First-principles data

Within r2SCAN+U+rVV10, NaPbCu2Cl6 (space group No. 1) is found to have a band centre from the Fermi level (filled shells, Cl 3p) of -3.37 eV.
Ta2Mn3Ir (space group R-3m) was studied in r2SCAN meta-GGA, where its shear modulus equals 118 GPa, its Young's modulus equals 289 GPa, its Poisson ratio equals 0.23, its density equals 13.5 g/cm³, its hydrostatic bulk modulus equals 176 GPa and its universal anisotropy index equals 0.17.
Within r2SCAN meta-GGA, LaCuAgSn2 (space group No. 119) is found to have a states at the Fermi level of 0.28 per eV per atom.
Within r2SCAN meta-GGA, CaScO(AsO4) (space group No. 15) is found to have an electron density of states mass of 0.52 m_e, an effective density of conduction states at 300 K of 9.4e+18 per cm³, a distance to the next conduction band of 1.18 eV, a hole mass of 1.5 m_e, a hole density of states mass of 5.4 m_e and an effective density of valence states at 300 K of 3.1e+20 per cm³.
SrCa2Zn2In2 (space group No. 166) was studied in r2SCAN meta-GGA, where its shear modulus equals 25.8 GPa, its Young's modulus equals 61.9 GPa, its Poisson ratio equals 0.20, its density equals 4.42 g/cm³, its hydrostatic bulk modulus equals 32.6 GPa and its universal anisotropy index equals 0.49.
Within r2SCAN+rVV10, RbAgSnTe3 (space group No. 11) is found to have a states at the Fermi level per eV per atom of its element (Ag 4d) of 0.026, a states at the Fermi level per eV per atom of its element (Sn 5s) of 0.10, a states at the Fermi level per eV per atom of its element (Sn 5p) of 0.005, a states at the Fermi level per eV per atom of its element (Te 5s) of 0.001 and a states at the Fermi level per eV per atom of its element (Te 5p) of 0.13.
CeCu2Si2 (space group No. 139) was studied in r2SCAN meta-GGA, where its interband ε2 (0.5 eV) equals 60, its interband ε2 (0.75 eV) equals 60, its interband ε2 (1 eV) equals 30, its interband ε2 (1.25 eV) equals 23, its interband ε2 (1.5 eV) equals 21 and its interband ε2 (2 eV) equals 21.
Sr8Cu4Mn6O15S4 (space group No. 12) was studied in r2SCAN meta-GGA, where its nearest neighbours (Mn–O) equals 1.87 Å, its nearest neighbours (Cu–S) equals 2.39 Å and its nearest neighbours (Sr–O) equals 2.47 Å.
Within r2SCAN meta-GGA, Pd8Ag2Al (space group No. 12) is found to have a unscreened plasma energy of free electrons of 4.19 eV, a least unscreened plasma energy over polarisations of 3.60 eV, a plasmonic quality −ε1/ε2 at 633 nm of 0.49, a sunlight absorbed by an opaque piece of 33 %, a daylight through a 10 nm film of 25 % and a width of hyperbolic range of 0.00 eV.
LaGe5 (space group Immm) was studied in r2SCAN meta-GGA, where its unscreened plasma energy of free electrons equals 6.20 eV, its least unscreened plasma energy over polarisations equals 4.66 eV, its lowest plasmon equals 15.11 eV, its plasmonic quality −ε1/ε2 at 633 nm equals 0.33, its sunlight absorbed by an opaque piece equals 32 % and its daylight through a 10 nm film equals 14 %.
CaMn2O4 (space group No. 62) was studied in HSE06 hybrid DFT, where its computed least direct gap equals 1.64 eV.
CaPdIn4 (space group No. 63) was studied in r2SCAN meta-GGA, where its resistivity times mean free path along worst axis equals 21.1 ×10⁻¹⁶ Ω m².
Y2Ga3Si2 (space group No. 12) was studied in r2SCAN meta-GGA, where its shear modulus equals 58.1 GPa, its Young's modulus equals 141 GPa, its Poisson ratio equals 0.21, its density equals 5.49 g/cm³, its hydrostatic bulk modulus equals 81.7 GPa and its universal anisotropy index equals 0.24.
Within r2SCAN+rVV10, SrAg2InSe4 (space group No. 121) is found to have a unscreened plasma energy of free electrons of 2.58 eV, a least unscreened plasma energy over polarisations of 0.44 eV, a lowest plasmon of 1.05 eV, an interband onset of 0.53 eV, a width of clear window above plasmon of 0.00 eV and a sunlight absorbed by an opaque piece of 73 %.
Ba2SrBiO6 (space group No. 14) was studied in r2SCAN meta-GGA, where its resistivity times mean free path along worst axis equals 153 ×10⁻¹⁶ Ω m² and its spin polarisation of current equals -100 %.
Within r2SCAN meta-GGA, Li4PbPdO6 (space group No. 5) is found to have an energy above hull of 0.0 meV/atom, a cohesive energy of 4.04 eV/atom, a density of 6.03 g/cm³ and a formation energy with spin-orbit coupling of -1.497 eV/atom.
Within r2SCAN+rVV10, Li3YSc2Te6 (space group No. 12) is found to have an electron density of states mass of 1.3 m_e, an effective density of conduction states at 300 K of 3.8e+19 per cm³, a distance to the next conduction band of 0.23 eV, a hole mass of 0.45 m_e, a hole density of states mass of 1.1 m_e and an effective density of valence states at 300 K of 2.7e+19 per cm³.
Within r2SCAN meta-GGA, BaPt2InSn (space group P21/m) is found to have a permittivity at 633 nm (ε1) of -7.6 and a permittivity at 633 nm (ε2) of 17.
Hf4C3N (space group R-3m) was studied in r2SCAN meta-GGA, where its resistivity times mean free path along worst axis equals 32.0 ×10⁻¹⁶ Ω m².
TiFeRhGa (space group F-43m) was studied in r2SCAN meta-GGA, where its plasma frequency equals 0.49 eV, its rms Fermi velocity equals 1.95 ×10⁵ m/s and its resistivity times mean free path equals 485 ×10⁻¹⁶ Ω m².
Ba2BiMnS5 (space group No. 36) was studied in HSE06 hybrid DFT, where its computed band gap equals 0.63 eV.
Cs3HClF (space group No. 11) was studied in r2SCAN+rVV10, where its mean electron effective mass equals 3.10 m_e.
Within r2SCAN meta-GGA, Y3Mg3RhCuGa (space group No. 174) is found to have an electrons per atom (filled shells, Ga 4s) of 1.3, a band centre from the Fermi level (filled shells, Ga 4s) of -6.28 eV, an electrons per atom (filled shells, Ga 4p) of 2.9 and a band centre from the Fermi level (filled shells, Ga 4p) of -1.73 eV.
Within r2SCAN meta-GGA, V6GaP (space group No. 200) is found to have a site moments (V) of 0.12 μB.